Simulation summary

[DFT-PBEsol] Co in No. 194, step edge parallel to [0001] between (10-10) terraces, average over 7-fold coordinated Co atoms (cutoff 2.92 Å) on the unreconstructed (4-1-30) vicinal surface, monolayer-high steps, 8.6 Å wide terraces with closely spaced top two planes, PBEsol minimum-energy edge termination with 7-fold coordinated Co as its least coordinated atom: atomic shift from the bulk-truncated position perpendicular to the vicinal plane (positive toward the vacuum) = -0.10 angstrom, average relative bond-length change Δd/d_bulk = -2.1 %, centre of gravity of the occupied d states referenced to the Fermi energy = -2.15 eV, atomic magnetic moment = 1.85 μ_B